Calculated properties

amorphous phase of In-Ga-Zn-O with 1:2:1 cation stoichiometry, H atom (neighbours Ga at 1.58 Å (which has 4 O), Zn at 1.89 Å (3 O); nearest O at 2.76 and 2.77 Å; H at 2.05 Å) at an O vacancy holding two H (charge 0; as two H on metals; the missing O was bonded to 1 In, 1 Ga and 1 Zn; nearest metals Zn at 1.8 Å, Ga at 2.1 Å, In at 2.6 Å, Ga at 3.1 Å and Ga at 3.2 Å); HSE06 on r2SCAN geometries (remark: such values missed their lab check, which had only other elements; a learned potential made the glass); electric quadrupole coupling constant C_Q of the ²H nucleus: 0.082 MHz; quadrupolar asymmetry parameter η_Q: 0.18
amorphous phase of In-Ga-Zn-O with 1:3:6 cation stoichiometry, H atom (of a hydroxyl; nearest O at 0.975 and 2.40 Å; its O has Ga at 1.93 Å (which has 4 O), Ga at 1.98 Å (4 O)) at interstitial H (charge +1; as a hydroxyl; nearest metals Ga at 2.4 Å, Ga at 2.5 Å, Zn at 2.8 Å, In at 3.4 Å and Zn at 3.5 Å); HSE06 on r2SCAN geometries (remark: such values missed their lab check, which had only other elements; a learned potential made the glass); electric quadrupole coupling constant C_Q of the ²H nucleus: 0.271 MHz; quadrupolar asymmetry parameter η_Q: 0.09
amorphous In-Zn-O with In:Zn = 1:2, H atom (neighbours In at 1.87 Å (which has 4 O), Zn at 1.93 Å (4 O); nearest O at 2.61 and 2.73 Å) at an O vacancy holding two H (charge 0; as two H on metals; the missing O was bonded to 2 In and 2 Zn; nearest metals In at 2.1 Å, Zn at 2.2 Å, Zn at 2.4 Å, In at 2.8 Å and Zn at 3.0 Å); r2SCAN (remark: such values missed their lab check, which had only other elements; a learned potential made the glass; includes a lasting rearrangement of the glass); electric quadrupole coupling constant C_Q of the ²H nucleus: 0.046 MHz; quadrupolar asymmetry parameter η_Q: 0.09
amorphous In-Zn-O with In:Zn = 1:5, H atom (neighbours Zn at 1.67 Å (which has 3 O), Zn at 1.70 Å (4 O); nearest O at 2.59 and 2.60 Å) at an O vacancy holding one H (charge -1; as H on metal; the missing O was bonded to 4 Zn; nearest metals Zn at 1.7 Å, Zn at 1.8 Å, Zn at 1.9 Å, Zn at 2.1 Å and Zn at 3.2 Å); r2SCAN (remark: such values missed their lab check, which had only other elements; a learned potential made the glass; it may ionize in a larger cell; metals trap two of the electrons, and in HSE06 such forms are almost never as stable as charge +1); electric quadrupole coupling constant C_Q of the ²H nucleus: 0.082 MHz; quadrupolar asymmetry parameter η_Q: 0.05
amorphous In-Zn-O with In:Zn = 1:1, H atom (neighbours Zn at 1.83 Å (which has 4 O), In at 1.95 Å (5 O), In at 2.00 Å (5 O); nearest O at 2.36 and 2.37 Å) at an O vacancy with one H 4.6 Å away (charge -1; as H on metal; the missing O was bonded to 3 In and 1 Zn; the metals nearest to the vacant site are In at 1.7 Å, In at 2.3 Å, In at 2.5 Å, In at 2.5 Å and Zn at 3.5 Å); r2SCAN (remark: such values missed their lab check, which had only other elements; a learned potential made the glass; it may ionize in a larger cell; metals trap two of the electrons, and in HSE06 such forms are almost never as stable as charge +1); electric quadrupole coupling constant C_Q of the ²H nucleus: -0.039 MHz; quadrupolar asymmetry parameter η_Q: 0.67
amorphous In-Ga-Zn oxide (In:Ga:Zn = 1:4:1), H atom (neighbours Ga at 1.57 Å (which has 3 O); nearest O at 2.40 and 2.73 Å) at an O vacancy with one H 3.1 Å away (charge -1; as H on metal; the missing O was bonded to 3 Ga; the metals nearest to the vacant site are Ga at 1.6 Å, Ga at 2.3 Å, Ga at 2.6 Å, Ga at 3.0 Å and Zn at 3.2 Å); r2SCAN (remark: such values missed their lab check, which had only other elements; a learned potential made the glass; it may ionize in a larger cell; metals trap two of the electrons, and in HSE06 such forms are almost never as stable as charge +1; includes a lasting rearrangement of the glass); electric quadrupole coupling constant C_Q of the ²H nucleus: 0.079 MHz; quadrupolar asymmetry parameter η_Q: 0.17
amorphous phase of In-Ga-Zn-O with 3:1:2 cation stoichiometry, H atom (neighbours In at 1.96 Å (which has 5 O), In at 2.00 Å (5 O); nearest O at 2.73 and 2.89 Å) at an O vacancy with one H 4.4 Å away (charge -1; as H on metal; the missing O was bonded to 3 In; the metals nearest to the vacant site are In at 1.5 Å, In at 2.2 Å, Ga at 2.5 Å, In at 2.7 Å and In at 3.5 Å); LAK on r2SCAN geometries (remark: such values missed their lab check, which had only other elements; a learned potential made the glass; it may ionize in a larger cell; metals trap two of the electrons, and in HSE06 such forms are almost never as stable as charge +1; includes a lasting rearrangement of the glass); electric quadrupole coupling constant C_Q of the ²H nucleus: 0.055 MHz; quadrupolar asymmetry parameter η_Q: 0.12
amorphous In-Ga-Zn oxide (In:Ga:Zn = 4:2:3), H atom (neighbours Ga at 1.58 Å (which has 3 O); nearest O at 2.52 and 2.66 Å) at an O vacancy with one H 3.4 Å away (charge -1; as H on metal; the missing O was bonded to 1 In, 1 Ga and 2 Zn; the metals nearest to the vacant site are In at 1.4 Å, In at 2.1 Å, In at 2.1 Å, Zn at 3.0 Å and Ga at 3.4 Å); HSE06 on r2SCAN geometries (remark: such values missed their lab check, which had only other elements; a learned potential made the glass; metals trap two of the electrons, and in HSE06 such forms are almost never as stable as charge +1); electric quadrupole coupling constant C_Q of the ²H nucleus: 0.067 MHz; quadrupolar asymmetry parameter η_Q: 0.07
amorphous phase of In-Ga-Zn-O with 3:2:1 cation stoichiometry, H atom (neighbours In at 1.93 Å (which has 5 O), In at 2.22 Å (5 O), In at 2.23 Å (5 O); nearest O at 2.61 and 2.66 Å) at an O vacancy holding one H (charge +1; as H on metal; the missing O was bonded to 3 In and 1 Ga; nearest metals In at 2.1 Å, In at 2.3 Å, In at 2.3 Å, Ga at 2.4 Å and Ga at 3.7 Å); LAK on r2SCAN geometries (remark: such values missed their lab check, which had only other elements; a learned potential made the glass); electric quadrupole coupling constant C_Q of the ²H nucleus: 0.021 MHz; quadrupolar asymmetry parameter η_Q: 0.51
amorphous-phase In₂O₃, H atom (neighbours In at 1.99 Å (which has 4 O), In at 2.02 Å (5 O), In at 2.17 Å (5 O); nearest O at 2.43 and 2.66 Å; H at 2.12 Å) at an O vacancy holding two H (charge 0; as two H on metals; the missing O was bonded to 4 In; nearest metals In at 2.0 Å, In at 2.2 Å, In at 2.3 Å, In at 2.4 Å and In at 3.3 Å); r2SCAN (remark: such values missed their lab check, which had only other elements; a learned potential made the glass); electric quadrupole coupling constant C_Q of the ²H nucleus: -0.020 MHz; quadrupolar asymmetry parameter η_Q: 0.85
amorphous In-Ga oxide (In:Ga = 1:2), H atom (of a hydroxyl; nearest O at 0.994 and 1.68 Å; its O has Ga at 1.86 Å (which has 4 O), Ga at 1.88 Å (5 O)) at interstitial H (charge +1; as a hydroxyl; nearest metals Ga at 2.5 Å, Ga at 2.6 Å, Ga at 2.8 Å, Ga at 2.9 Å and In at 3.1 Å); r2SCAN (remark: such values missed their lab check, which had only other elements; a learned potential made the glass; includes a lasting rearrangement of the glass); electric quadrupole coupling constant C_Q of the ²H nucleus: 0.205 MHz; quadrupolar asymmetry parameter η_Q: 0.08
amorphous Ga-Zn-O with Ga:Zn = 2:1, H atom (of a hydroxyl; nearest O at 0.969 and 2.23 Å; its O has Ga at 1.88 Å (which has 5 O), Zn at 2.01 Å (3 O)) at interstitial H (charge -1; as a hydroxyl; nearest metals Ga at 2.4 Å, Zn at 2.5 Å, Zn at 3.1 Å, Ga at 3.1 Å and Zn at 3.2 Å); HSE06 on r2SCAN geometries (remark: such values missed their lab check, which had only other elements; a learned potential made the glass; it may ionize in a larger cell; metals trap two of the electrons); electric quadrupole coupling constant C_Q of the ²H nucleus: 0.289 MHz; quadrupolar asymmetry parameter η_Q: 0.06
amorphous phase of In-Ga-Zn-O with 2:1:3 cation stoichiometry, H atom (neighbours In at 1.77 Å (which has 4 O); nearest O at 2.39 and 2.48 Å) at interstitial H (charge -1; as H on metal; nearest metals In at 1.8 Å, Zn at 2.4 Å, Zn at 2.5 Å, In at 2.8 Å and Zn at 3.0 Å); LAK on r2SCAN geometries (remark: such values missed their lab check, which had only other elements; a learned potential made the glass; usually not the lowest form at this charge); electric quadrupole coupling constant C_Q of the ²H nucleus: 0.053 MHz; quadrupolar asymmetry parameter η_Q: 0.04
amorphous Ga-Zn oxide (Ga:Zn = 5:1), H atom (neighbours Ga at 1.55 Å (which has 3 O), Zn at 1.93 Å (4 O), Zn at 2.15 Å (4 O); nearest O at 2.33 and 2.37 Å) at an O vacancy with one H 3.9 Å away (charge -1; as H on metal; the missing O was bonded to 2 Ga and 2 Zn; the metals nearest to the vacant site are Ga at 1.4 Å, Ga at 1.7 Å, Ga at 2.1 Å, Ga at 3.0 Å and Ga at 3.6 Å); HSE06 on r2SCAN geometries (remark: such values missed their lab check, which had only other elements; a learned potential made the glass; metals trap two of the electrons); electric quadrupole coupling constant C_Q of the ²H nucleus: 0.085 MHz; quadrupolar asymmetry parameter η_Q: 0.26
amorphous In-Ga-Zn oxide (In:Ga:Zn = 5:1:3), H atom (neighbours In at 1.80 Å (which has 4 O), In at 1.93 Å (5 O); nearest O at 2.55 and 2.72 Å) at interstitial H (charge -1; as H on metal; nearest metals In at 1.8 Å, In at 1.9 Å, Zn at 2.8 Å, Ga at 2.9 Å and Zn at 3.2 Å); r2SCAN (remark: such values missed their lab check, which had only other elements; a learned potential made the glass; usually not the lowest form at this charge); electric quadrupole coupling constant C_Q of the ²H nucleus: 0.070 MHz; quadrupolar asymmetry parameter η_Q: 0.18
amorphous In-Zn oxide (In:Zn = 1:3), H atom (of a hydroxyl; nearest O at 1.005 and 1.66 Å; its O has Zn at 2.04 Å (which has 4 O), Zn at 2.05 Å (4 O), In at 2.21 Å (6 O)) at interstitial H (charge +1; as a hydroxyl; nearest metals Zn at 2.3 Å, Zn at 2.4 Å, In at 2.7 Å, Zn at 2.9 Å and Zn at 3.2 Å); HSE06 on r2SCAN geometries (remark: such values missed their lab check, which had only other elements; a learned potential made the glass; includes a lasting rearrangement of the glass); electric quadrupole coupling constant C_Q of the ²H nucleus: 0.186 MHz; quadrupolar asymmetry parameter η_Q: 0.03